Calculated properties

[r²SCAN] Ag1 Pd3 Sb8 (space group R-3): permittivity at 633 nm (ε1) = -1.7, permittivity at 633 nm (ε2) = 32